Calculated properties

Task: estimate the r2SCAN+rVV10 result for MoSe2(0001) on Ag2SeO4(001).
Answer: interface separation energy 0.426 J m⁻², shortest film–substrate distance 3.01 Å and interface dipole Δ -0.778 eV

Task: estimate the r2SCAN+rVV10 result for MgMoN2(10-12) on Ga2AsP(100) [zincblende (110)].
Answer: interface separation energy 1.42 J m⁻², shortest film–substrate distance 1.64 Å and interface dipole Δ 0.440 eV

Q: What does HSE06+SOC give for In0.1875Al0.25Ga0.5625As/Al0.1875Ga0.8125As0.125P0.875 on GaAs(001)?
A: The CBO (Al0.1875Ga0.8125As0.125P0.875 − In0.1875Al0.25Ga0.5625As) is -0.0247 eV, the VBO (In0.1875Al0.25Ga0.5625As − Al0.1875Ga0.8125As0.125P0.875) is 0.288 eV, the calculated band gap Eg of In0.1875Al0.25Ga0.5625As is 1.43 eV and the calculated band gap Eg of Al0.1875Ga0.8125As0.125P0.875 is 1.69 eV.

Q: What does r2SCAN+rVV10 with HSE06 band edges give for HfO2(001) [Pbca] with an orthorhombic BiVO4(010) overlayer, coincidence cell 3?
A: The VBO (BiVO4 − HfO2) is 0.148 eV and the CBO (BiVO4 − HfO2) is -2.31 eV.